Calculations on Sc2Ti6AsP3 in No. 38 with GGA-PBEsol yield an atomic volume of 15.4 Å³/atom.
Calculations on BaPdP2 in No. 63 with HSE yield a computed band-gap energy of 0.00 eV.
With HSE06+D3(BJ), we obtain for HfSe2 (hafnium diselenide) in No. 205 a heat of formation of -1.24 eV per atom.
With SevenNet-l3i5 (machine-learned potential), we obtain for SrZrTeO6 in No. 149 an atomic volume of 15.4 Å³/atom.
Calculations on CuV2O6 (copper metavanadate) in No. 2 with r²SCAN yield a computed band-gap energy of 1.35 eV.
Calculations on InGaAlTe3 in No. 8 (+1.6% biaxial strain in the (001) plane) with r²SCAN+D3(BJ) yield an orientationally averaged effective hole mass (harmonic average) of 0.714 m_e, an E(ε) − E(0) of 2.624 meV atom⁻¹ and a mean in-plane normal stress in the tension-positive convention of 0.797 GPa.
Calculations on Sr3RuO6 in No. 148 with MS-PBEl (remark: doubtful: the average over energy may be far from the value at the Fermi level itself, and can even change the other way) yield a density of electronic states g(E) within roughly 0.4 eV on either side of the Fermi level of 0.362 states/eV per atom.
Calculations on CoAl (cobalt aluminide) in No. 166 with WC yield a density of electronic states g(E) within roughly 0.2 eV on either side of the Fermi level of 0.963 states/eV per atom, an average Fermi velocity of 3.284 10⁵ m/s, a spin polarization P close to the Fermi level of -23.15 %, a maximum site-projected spin moment of 0.617 μB and an E − E(P213) of 196.3 meV atom⁻¹.